compound; symmetry; case; functional; remark; result
orthorhombic Ga4InAs3Sb2; Imm2; -; MACE-MPA-0 (machine-learned potential); -; V/N 27.3 Å³ per atom
tetragonal CrBaS2; P4/nmm; spins up-up-down-down; PBEsol+SOC; -; net spin moment 0.00 μB per atom
PbZnSe2; R-3m; at 1.5 GPa; r2SCAN; -; V/N 23.2 Å³ per atom
tetragonal In5RhSc; P4/mmm; +0.5% uniaxial strain along [100]; PBEsol; -; "density of electronic states g(E) within roughly 0.2 eV on either side of the Fermi level 0.329 states/eV per atom; energy relative to the unstrained structure 0.175 meV atom⁻¹; uniaxial tensile stress (negative in compression) 0.590 GPa"
trigonal Ni2PtIr3; P3m1; -; MS-PBEl; -; "density of electronic states g(E) within roughly 0.2 eV on either side of the Fermi level 0.920 states/eV per atom; spin polarisation near the Fermi level -8.46 %; largest on-site spin moment 1.055 μ_B"
cubic Rh3Cr; Pm-3m; spins parallel; PBEsol; -; calculated electronic band gap 0.00 eV
hexagonal V3Ta2N5; P-6m2; -; SevenNet-l3i5 (machine-learned potential); without LO-TO splitting; highest optical phonon frequency at Γ 823 cm⁻¹
monoclinic Al2Se5; C2/m; at 3 GPa; HSE06+D3; -; V/N 22.5 Å³ per atom
orthorhombic PbCuHf; Pnma; +2% biaxial strain in the (100) plane; MACE-MPA-0 (machine-learned potential); doubtful: it relaxed to a cell whose proportions differ from the given one's by over 8%; "energy relative to the unstrained structure 6.725 meV atom⁻¹; average in-plane stress (tensile positive) 2.537 GPa"
orthorhombic RhCo3Ru2; Pmm2; -; r2SCAN; -; "R(589 nm) 69.25 %; real refractive index (589 nm) 3.602; imaginary part of the refractive index at 589 nm 5.067; real refractive index (193 nm) 0.967; imaginary part of the refractive index at 193 nm 2.140"
rhombohedral Nb2LiKS6; R3; -; GLLB-SC; -; CBM effective mass 1.32 m_e
monoclinic FeRuTi2O6; Cm; -; LAK; -; "density of electronic states g(E) within roughly 0.2 eV on either side of the Fermi level 0.126 states/eV per atom; spin polarisation near the Fermi level -59.21 %; largest on-site spin moment 3.726 μ_B"
trigonal Mo2W2S5Te3; P3m1; -; vdW-DF-cx; doubtful: the gap is so narrow that the bands may be crossed or inverted; calculated electronic band gap 0.03 eV
monoclinic Ag4C4N4Te3S; Pm; +1.5% biaxial strain in the (001) plane; GW (G₀W₀@HSE06); -; "strong-absorption onset (α = 10 μm⁻¹) 3.985 eV; R(589 nm) 12.51 %; real refractive index (589 nm) 2.095; real refractive index (193 nm) 2.205; imaginary part of the refractive index at 193 nm 1.463"
tetragonal SbGaO2Se; P4mm; +1.5% biaxial strain in the (001) plane; HSE06; -; strain perpendicular to the (001) plane -1.169 %
rhombohedral IrNaF6; R-3m; -; HSE06; -; calculated electronic band gap 1.75 eV
trigonal PtNbSSe3; P3m1; -; HSE06+D3(BJ); -; density of electronic states g(E) within roughly 0.2 eV on either side of the Fermi level 0.348 states/eV per atom
trigonal AlCuF6; P-3; -; SevenNet-l3i5 (machine-learned potential); -; "polycrystalline shear wave velocity 3.394 km s⁻¹; Debye characteristic temperature from elastic data 483.0 K"
InSc2Al4N7; R3m; on the lattice of InGa2Al4N7; PBEsol; doubtful; CBM effective mass 0.45 m_e
rhombohedral Ba4N2HCl; R-3m; -; GW (G₀W₀@r²SCAN); -; calculated electronic band gap 1.89 eV
orthorhombic Sn2PbBaO6; Pmm2; -1.5% biaxial strain in the (010) plane; HSE06@PBE; -; calculated electronic band gap 2.84 eV
tetragonal Co6MnTi; P4/mmm; -; PBEsol+SOC; -; net spin moment 0.03 μB per atom
tetragonal Ga2CuIr2CrV2; P-4m2; -; MACE-MPA-0 (machine-learned potential); -; "VRH shear modulus G 55.60 GPa; Hill Young's modulus E_H 151.7 GPa; C11 306.4 GPa; C12 81.12 GPa; C13 171.8 GPa; C33 211.8 GPa"
La4PtO8; Cmmm; -; M06-HF; -; calculated electronic band gap 10.04 eV